Simulation summary

| Formula | Space group | Method | net spin moment [μB per atom] |
|---|---|---|---|
| Y2Ni2Pt5Zn | P4/mbm | r2SCAN | 0.07 |